Calculated properties

We ran hybrid DFT (HSE06) on copper(I) vanadate (Cu3VO4) (space group #31) and found that its net magnetic moment μ is 0.00 μB/atom.